{"formula": "tetragonal SbH4Br", "sg": "P4/nmm", "xc": "GLLB-SC", "electron effective mass [mₑ]": 0.64}
{"formula": "triclinic C6H6Al2F2O4", "sg": "P-1", "xc": "LDA", "electron effective mass [mₑ]": 1.25}
{"formula": "NaCaHfNbO6", "sg": "F-43m", "case": "on the lattice of NaSrHfNbO6", "xc": "mBJ", "electron effective mass [mₑ]": 0.69}
{"formula": "C4Si", "sg": "R3m", "case": "+1.2% uniaxial strain along [0001]", "xc": "PBEsol", "electron effective mass [mₑ]": 0.42}
{"formula": "CaO", "sg": "Pm-3m", "measured": "CaO (phase not stated): electron mass 0.5 m_e (700 K, Hall mobility)", "xc": "AM05", "electron effective mass [mₑ]": 0.58}
{"formula": "monoclinic In2Zn4AsPN8", "sg": "Pm", "xc": "r2SCAN", "electron effective mass [mₑ]": 0.21}
{"formula": "ZrPtPb", "sg": "F-43m", "xc": "vdW-DF3-opt2", "electron effective mass [mₑ]": 0.79}
{"formula": "rhombohedral MnHgNa2Cl6", "sg": "R3", "xc": "PBEsol", "electron effective mass [mₑ]": 0.51}